Within HSE03, the (11-20) surface plane of TlAsTe2 [#160] (d_slab = 4.2 Å) (remark: doubtful: it includes the strain energy of another functional's geometry) is found to have a surface energy γ of 0.09 J/m².
Within HSE06, the (001) surface of HfTa2Nb2C5 [C2/m] (10.0 Å film) (remark: doubtful: it includes the strain energy of another functional's geometry) is found to have a surface energy γ of 2.69 J/m².
Within PBEsol, the (001) surface plane of Hf3Se4 [#12] (d_slab = 11.8 Å) is found to have a surface energy γ of 1.41 J/m².
Within LDA, the (100) surface of Au2Cu2Sn [P4/mbm] (3.5 Å film) (remark: doubtful: it includes the strain energy of another functional's geometry) is found to have a surface energy γ of 1.51 J/m².